Al3NiRu2 (P4/mmm, no. 123), same cell size and shape as Ru2RhAl3 | DFT (LDA) | theoretical VBM–CBM gap: 0.00 eV